Q: What does ωB97X-D3(BJ) give for the gas-phase oxidative addition Cu(acac) + SiH2Cl2 → CuH(SiHCl2)(acac) (acac: acetylacetonate) (remark: a species has a lower, rearranged form; a species is a high-lying triplet, not what would really form)?
A: The silicon–hydrogen distance across the broken bond in the product is 2.82 Å, the Mayer bond index for the cleaved Si-H bond in the product is 0.03, the Cu-Si distance in the product (new bond) is 2.54 Å, the BO_Mayer(Cu–Si) of the new bond in the product is 0.41, the Cu-H distance in the product (new bond) is 1.53 Å and the BO_Mayer(Cu–H) of the new bond in the product is 0.85.

Task: estimate the HSE06 on r²SCAN geometries result for a Ga atom (bonded to 4 O; 2.82 Å from the defect) at an O vacancy holding one H (charge +1; as H on metal; the missing O was bonded to 2 Ga and 1 Zn; nearest metals Ga at 1.8 Å, Zn at 2.0 Å, Ga at 2.8 Å, Ga at 3.5 Å and Ga at 3.6 Å) in amorphous Ga-Zn oxide (Ga:Zn = 1:1) (remark: such values missed their lab check; a learned potential made the glass).
Answer: ⁷¹Ga NMR quadrupolar coupling parameter C_Q 26.1 MHz

Task: estimate the LAK on r²SCAN geometries result for an In atom (bonded to 5 O; 2.00 Å from the defect) at an O vacancy (charge +2; the missing O was bonded to 1 In and 3 Ga; nearest metals In at 2.0 Å, Ga at 2.3 Å, Ga at 2.3 Å, Ga at 2.6 Å and Ga at 3.4 Å) in amorphous In-Ga-Zn oxide (In:Ga:Zn = 1:2:1) (remark: such values missed their lab check, which had only other elements; a learned potential made the glass; includes a lasting rearrangement of the glass).
Answer: quadrupole coupling constant C_Q of ¹¹⁵In 184 MHz

Q: What does r²SCAN molecular dynamics give for the recoil ejection of CuN from the surface of initially clean Cu(111) surface with N at a coverage of 6.1 × 10¹⁴ cm⁻² (kick along the outward normal to the group CuN as a whole with ligands that it shared with its neighbours, which has 5 Cu-Cu, 1 Cu-N and 3 N-Cu bonds to the surface and whose Cu is outermost, 0.66 nm² cell at 0 K, one trajectory after a recoil of 8.445 eV)?
A: The emission angle with respect to the normal at the moment the copper escapes the surface is 45 degrees, the tangential kinetic energy of the copper atom as it breaks free of the surface is 0.39 eV, the substrate kinetic energy as the copper atom escapes from the surface is 1.57 eV and the maximum atomic displacement in the slab as the Cu atom clears the surface is 0.82 Å.